Simulation summary

Within DFT (r2SCAN), MgCoH3 in Pm-3m is found to have a volume of 7 Å³ per atom.

ZrCu4Al2 in P21/m was studied in DFT (r2SCAN), where its interband ε2 (3 eV) equals 15 and its interband ε2 (5 eV) equals 8.8.

Ca3Ag3Zn8 in Immm was studied in DFT (r2SCAN), where its unscreened plasma energy of free electrons equals 4.84 eV, its least unscreened plasma energy over polarisations equals 4.41 eV, its lowest plasmon equals 10.64 eV, its plasmonic quality −ε1/ε2 at 633 nm equals 1.3, its sunlight absorbed by an opaque piece equals 24 % and its daylight through a 10 nm film equals 29 %.

Within DFT (r2SCAN), La2RhPd3Al4 in P-4m2 is found to have a mean Bader charge (La) of 1.55 e, a mean Bader charge (Rh) of -1.89 e, a mean Bader charge (Pd) of -2.31 e and a mean Bader charge (Al) of 1.43 e.

6H-cesium nickel trifluoride in P63/mmc was studied in r2SCAN+U, where its energy above hull equals 15 meV/atom and its density equals 5.38 g/cm³.

Ta2VMo3 in P4/mmm was studied in DFT (r2SCAN), where its shear modulus equals 67.1 GPa, its Young's modulus equals 184 GPa, its Poisson ratio equals 0.37, its density equals 12.2 g/cm³, its hydrostatic bulk modulus equals 238 GPa and its universal anisotropy index equals 1.1.

Y4CoSb in P21/m was studied in DFT (r2SCAN), where its electrons per atom (filled shells, Y 4d) equals 2.1, its band centre from the Fermi level (filled shells, Y 4d) equals -1.48 eV, its electrons per atom (filled shells, Co 3d) equals 7.9, its band centre from the Fermi level (filled shells, Co 3d) equals -1.68 eV, its electrons per atom (filled shells, Sb 5s) equals 1.5 and its band centre from the Fermi level (filled shells, Sb 5s) equals -9.66 eV.

Cs2Mg3I8 in C2/m was studied in r2SCAN+rVV10, where its energy above hull equals 65 meV/atom, its cohesive energy equals 2.79 eV/atom, its density equals 3.98 g/cm³ and its formation energy with spin-orbit coupling equals -1.338 eV/atom.

Within DFT (r2SCAN), Fe2CuAl2 in R-3m is found to have a mean Bader basin volume (Fe) of 14.9 Å³, a mean Bader basin volume (Cu) of 16.5 Å³ and a mean Bader basin volume (Al) of 8.2 Å³.

YMnAl2 in Cmcm was studied in DFT (r2SCAN), where its resistivity times mean free path along worst axis equals 23.6 ×10⁻¹⁶ Ω m² and its spin polarisation of current equals -3 %.

Within r2SCAN+rVV10, TlSbTeSe in R3m is found to have a states at Fermi level with spin-orbit coupling of 0.00 per eV per atom.

LuRhIn in Pnma was studied in DFT (r2SCAN), where its shear modulus equals 26.4 GPa, its Young's modulus equals 73.5 GPa, its Poisson ratio equals 0.39, its density equals 10.7 g/cm³, its hydrostatic bulk modulus equals 112 GPa and its universal anisotropy index equals 4.1.